Computed values

WC predicts that LiMg2NS in P4/mmm has an electron effective mass m* of 0.20 m_0.
hybrid DFT (HSE06) predicts that rock-salt ScSe in Fm-3m (+1% biaxial strain in the (001) plane) has a calculated band gap E_g of 0.00 eV.
SevenNet-l3i5 (machine-learned potential) predicts that NbNi6Al in P-6m2 (remark: without LO-TO splitting) has a highest optical phonon frequency at Γ of 292 cm⁻¹.
HISS gives Lu2Ti2O7 in C2/m a calculated band gap E_g of 6.37 eV.